monoclinic hafnium oxide (P2_1/c), tantalum–nitrogen complex (Ta_Hf–N_i), charge +1, spin 1/2, about C1 symmetry, nucleus: O with 2 Hf at 2.07 Å and 1 Ta at 2.09 Å, 2.61 Å from the atom with the most spin / DD-PBE0 on HSE06 geometries (remark: this charge is never the stable one; the sign means little, as η is near 1) / eQV_zz/h at the ¹⁷O nucleus: -1.48 MHz
α-alumina (R-3c), sodium-for-aluminum substitution (NaAl), charge -1, spin 1/2, about C1 symmetry, nucleus: O with 4 Al at 1.87 to 2.00 Å, 2.78 Å from the atom with the most spin / r²SCAN on HSE06 geometries / eQV_zz/h at the ¹⁷O nucleus: 1.73 MHz / local spin population from Voronoi analysis: 0.023 electrons